Simulation summary

a 6-atom Ir cluster on monolayer WS2, unreacted with the surface by GGA-PBEsol (remark: the same calculation in r2SCAN+rVV10 missed its lab check) -> energy of the heaped or upright form less the flat-lying form -0.85 eV
diamond cubic Si in Fd-3m, Y on Si's site, charge -1, Y relaxed off the site, no free-carrier scattering, 1e20 defects/cm³ by HSE06 (partly with r2SCAN force constants) + T-matrix and Boltzmann transport (remark: the same calculation in r2SCAN missed its lab check on dopants that give free carriers; from a small supercell, whose images affect the defect strongly; rough, as an atom is too loosely held to be harmonic) -> average defect scattering rate of 1 THz phonons from mass contrast alone 0.14 ns⁻¹, average defect scattering rate of 1.5 THz phonons from mass contrast alone 0.86 ns⁻¹, average defect scattering rate of 2 THz phonons from mass contrast alone 3.9 ns⁻¹, average defect scattering rate of 3 THz phonons from mass contrast alone 110 ns⁻¹, average defect scattering rate of 4 THz phonons from mass contrast alone 92 ns⁻¹, average defect scattering rate of 6 THz phonons from mass contrast alone 49 ns⁻¹
adsorbate-free Ru(0001), C atom (in C6H18N3Ti; bonded to 3 H and N; C-N 1.46 Å; one of 5 alike) of the adsorbed product of the step Ti(NMe2)4 → Ti(NMe2)3* + NMe2*, adsorption density 0.99 nm⁻² by r2SCAN on r2SCAN+rVV10 geometries (remark: the product may have lower forms) -> ground-state partial charge on C from Bader analysis 0.33 e, final-state partial charge on C from Bader analysis, including the charge of the core hole -0.79 e, Bader electrons gained by the adsorbate upon core-hole creation (overestimates the charge transfer) 0.62, range (max − min) of C 1s shifts over like atoms in the initial-state approximation 0.18 eV
aqueous cleavage of the Ti-N bond of Ti(OH)3-NHTi(OH)3 (a cluster model of the oxidised surface of a nitride of Ti) by HF2⁻ with NH4⁺, explicit solvation by 3 extra waters, 1 molar etchant in preassociated form, bond from metal to entering group formed first by LC-ωPBE-D3(BJ)/SMD//B3LYP-D4 (remark: this method missed its lab check; includes the metal's uptake of water; the metal may hold too few waters; forms with a further bridge, which can be much lower, were left out) -> Gibbs free energy of the product complex relative to the separated reactants at 25 °C -107.2 kJ/mol